formula & space group & method & result \\
\hline
Ta5NbO15 & P1 & r2SCAN & mean nearest-neighbour (NN) distance of niobium for a coordination number of 5 1.981 Å \\
TaNb$_{2}$W$_{3}$C$_{5}$ & Cm & PBEsol & mean nearest-neighbour (NN) distance of niobium for a coordination number of 5 2.206 Å; mean nearest-neighbour (NN) distance of tantalum for a coordination number of 5 2.165 Å \\
Nb3W3C5 & Cm & r2SCAN & mean nearest-neighbour (NN) distance of niobium for a coordination number of 5 2.208 Å \\